DFT results

Formula & Symmetry & Theory & Result \\
\hline
Ga$_{2}$Zn$_{2}$La & No. 129 & DFT (r2SCAN) & CIELAB lightness 80; colour parameter a* 0.00; CIE 1976 b* coordinate 1; CIELAB chroma 1 \\
Sn$_{6}$PdSr$_{2}$ & No. 38 & DFT (r2SCAN) & electronic density of states N(E$_{F}$) with SO coupling 0.36 per eV per atom \\
AgNi$_{3}$La$_{2}$As$_{4}$ & No. 115 & DFT (r2SCAN) & n(La 5d) per atom summed over filled states 2.2; n(La 4f) per atom summed over filled states 0.2; centroid of the occupied La 4f PDOS (E$_{F}$ = 0) -1.97 eV; n(Ni 3d) per atom summed over filled states 8.9; centroid of the occupied Ni 3d PDOS (E$_{F}$ = 0) -2.01 eV; n(Ag 4d) per atom summed over filled states 9.7 \\
Cr$_{2}$GaBaO$_{8}$ & No. 147 & r2SCAN+U & net spin moment 0.08 μB per atom \\